PBE+D3(BJ) predicts that Tl2Al2SSe3 [P3m1] has a formation energy of -0.4 eV/atom.

GGA-PBE predicts that Pb2HgSTe2 [#156] has a formation energy of -0.2 eV/atom.

PET-OMat-S (machine-learned potential) gives Nb3Ge [Pm-3m] a formation energy of -0.2 eV/atom.

GGA-PBEsol gives La2AlNiO6 [#123] a formation energy of -2.9 eV/atom.